Simulation summary

Crystal & Symmetry & Theory & Calculated E$_{g}$,dir − E$_{g}$ (G0W0, no excitonic effects) [eV] \\
\hline
Ti$_{3}$SnO$_{8}$ & P2 & G0W0 from r2SCAN & 0.20 \\